{"compound": "Ni2Fe3P6TeO24", "space_group": "R3, no. 146", "method": "r²SCAN+U", "electrons per atom (filled shells, Te 5s)": 1.3, "band centre from the valence band top (filled shells, Te 5s) [eV]": -9.67, "electrons per atom (filled shells, Te 5p)": 1.6, "band centre from the valence band top (filled shells, Te 5p) [eV]": -7.50, "electrons per atom (filled shells, O 2p)": 5.0, "band centre from the valence band top (filled shells, O 2p) [eV]": -3.77}
{"compound": "C10H8N6O4Tl2", "space_group": "P2_1/c, no. 14", "method": "r²SCAN+rVV10", "electrons per atom (filled shells, O 2p)": 4.5, "band centre from the valence band top (filled shells, O 2p) [eV]": -3.72, "electrons per atom (filled shells, N 2p)": 3.1, "band centre from the valence band top (filled shells, N 2p) [eV]": -4.53, "electrons per atom (filled shells, H 1s)": 0.7, "band centre from the valence band top (filled shells, H 1s) [eV]": -5.63}
{"compound": "Au14GaGe", "space_group": "Amm2", "method": "r2SCAN meta-GGA", "electrons per atom (filled shells, Au 5d)": 9.7, "band centre from the Fermi level (filled shells, Au 5d) [eV]": -4.37, "electrons per atom (filled shells, Ga 4s)": 1.4, "band centre from the Fermi level (filled shells, Ga 4s) [eV]": -6.26, "electrons per atom (filled shells, Ga 4p)": 2.3, "band centre from the Fermi level (filled shells, Ga 4p) [eV]": -4.55}
{"compound": "TiRu5Ga4 intermetallic", "space_group": "P4/mmm, no. 123", "method": "r2SCAN meta-GGA", "electrons per atom (filled shells, Ti 3d)": 2.7, "band centre from the Fermi level (filled shells, Ti 3d) [eV]": -2.34, "electrons per atom (filled shells, Ru 4d)": 7.5, "band centre from the Fermi level (filled shells, Ru 4d) [eV]": -2.14, "electrons per atom (filled shells, Ga 4s)": 1.0, "band centre from the Fermi level (filled shells, Ga 4s) [eV]": -7.41}
{"compound": "C16H24AgKN4O12", "space_group": "I4/m, no. 87", "method": "r²SCAN+rVV10", "electrons per atom (filled shells, K 3p)": 6.0, "band centre from the valence band top (filled shells, K 3p) [eV]": -11.38, "electrons per atom (filled shells, Ag 4d)": 9.2, "band centre from the valence band top (filled shells, Ag 4d) [eV]": -4.36, "electrons per atom (filled shells, C 2p)": 2.5, "band centre from the valence band top (filled shells, C 2p) [eV]": -4.93}
{"compound": "La3CO2", "space_group": "Fddd, no. 70", "method": "r2SCAN meta-GGA", "electrons per atom (filled shells, La 5d)": 1.6, "band centre from the Fermi level (filled shells, La 5d) [eV]": -2.76, "electrons per atom (filled shells, La 4f)": 0.2, "band centre from the Fermi level (filled shells, La 4f) [eV]": -2.64, "electrons per atom (filled shells, C 2p)": 3.1, "band centre from the Fermi level (filled shells, C 2p) [eV]": -1.48}
{"compound": "manganese indium fluoride (MnInF5)", "space_group": "Immm, no. 71", "method": "r²SCAN+U", "electrons per atom (filled shells, F 2p)": 5.6, "band centre from the valence band top (filled shells, F 2p) [eV]": -3.74}
{"compound": "Li16Nb2ON8", "space_group": "R-3, no. 148", "method": "r2SCAN meta-GGA", "electrons per atom (filled shells, Nb 4d)": 3.2, "band centre from the valence band top (filled shells, Nb 4d) [eV]": -2.31, "electrons per atom (filled shells, O 2p)": 5.5, "band centre from the valence band top (filled shells, O 2p) [eV]": -2.31, "electrons per atom (filled shells, N 2p)": 4.6, "band centre from the valence band top (filled shells, N 2p) [eV]": -1.27}
{"compound": "MnPd15Sn4 intermetallic", "space_group": "P4/mmm, no. 123", "method": "r2SCAN meta-GGA", "electrons per atom (filled shells, Sn 5p)": 2.4, "band centre from the Fermi level (filled shells, Sn 5p) [eV]": -4.25}
{"compound": "La2MnPt3Ga4 intermetallic", "space_group": "P-4m2, no. 115", "method": "r2SCAN meta-GGA", "electrons per atom (filled shells, La 5d)": 2.1, "band centre from the Fermi level (filled shells, La 5d) [eV]": -2.56, "electrons per atom (filled shells, La 4f)": 0.2, "band centre from the Fermi level (filled shells, La 4f) [eV]": -1.88, "electrons per atom (filled shells, Mn 3d)": 5.5, "band centre from the Fermi level (filled shells, Mn 3d) [eV]": -3.17}
{"compound": "calcium sulfide (CaS)", "space_group": "P6_3/mmc, no. 194", "method": "r2SCAN meta-GGA", "electrons per atom (filled shells, S 3p)": 5.4, "band centre from the valence band top (filled shells, S 3p) [eV]": -1.52}
{"compound": "C28H28N2O8", "space_group": "P-1", "method": "r²SCAN+rVV10", "electrons per atom (filled shells, N 2p)": 3.5, "band centre from the valence band top (filled shells, N 2p) [eV]": -3.34}